Calculations on In₂HfSiO₇ (010) (space group Cm, no. 8) (13.2 Å slab) with r²SCAN yield a surface energy γ of 1.15 J m-2.
With GGA-PBEsol, we obtain for HfIr₅Al₄ (110) (space group P4/mmm, no. 123) (8.4 Å slab) a surface energy γ of 2.46 J m-2.